Q: What does DFT-HSE06 give for interstitial O near the interface of Al2O3 on cation-terminated In0.5Ga0.5As(001) (0.7 Å into the In0.5Ga0.5As from interface 2, the lower cation-terminated (001) face of In0.5Ga0.5As against Al2O3, bonded to 1 As + 1 In at charge +2, bonded to 1 Al + 1 Ga + 1 In at charge -2) (remark: one site in one model; one charge is only metastable; this method missed its lab check)?
A: The vertical CTL from q = +2 to q = +1 with respect to the In0.5Ga0.5As VBM is -0.10 eV, the relaxation energy after the vertical transition from charge +2 to +1 is 0.43 eV and the configuration coordinate displacement ΔQ for the +2/+1 transition is 4.9 amu^½ Å.